The etch step (*N)2(*NH)Si(CF3) + HF(g) + H2O(g) → (*N)2SiF(CF3) + *NH2 + H2O(g) (HF breaking the Si-N back bond (to *NH), with H2O as the proton's relay) on NH$_{2}$/NH-terminated β-Si$_{3}$N$_{4}$(0001) (6.0 NH$_{2}$/nm², 6.0 NH/nm²) (in-plane cell area of 1.50 nm²) was studied in HSE06-D3(BJ)//r2SCAN+rVV10 (remark: not checked against measurements; a proton is already shared or passed in the adsorbed state), where its total adsorption energy of the two co-adsorbed reactants (negative for exothermic adsorption) equals -1.34 eV.